First-principles data

1. initially unpassivated silver (111) surface with chlorine adsorbed to an areal density of 13.9 atoms/nm², 0.86 nm² surface cell: r2SCAN+rVV10 (remark: a rebuilt layer, which a real surface needn't reach; from a provisional projection) ⟨ICOHP⟩ of intact Ag–Ag back bonds prior to surface modification (lifted surface Ag bearing 4 added Cl) -0.67 eV, modified-surface mean ICOHP for the intact backbonds to Ag at a lifted surface Ag atom that binds 4 of the introduced Cl atoms -0.30 eV